tetragonal Cd4FeOTe4 [I-4, #82] was studied in r2SCAN, where its ρ equals 5.891 g/cm^3, its average nearest-neighbor distance equals 2.423 Å, its unit-cell edge length a equals 9.701 Å, its cell length c equals 6.182 Å and its mean interatomic distance between tellurium and its 4 nearest neighbouring atoms equals 2.793 Å.
HfTiRh2Si2 [Pmn21] was studied in r2SCAN, where its ρ equals 9.009 g/cm^3, its average nearest-neighbor distance equals 2.506 Å, its unit-cell edge length a equals 3.851 Å, its unit-cell edge length b equals 6.386 Å, its cell length c equals 7.321 Å and its mean interatomic distance between titanium and its 11 nearest neighbouring atoms equals 2.837 Å.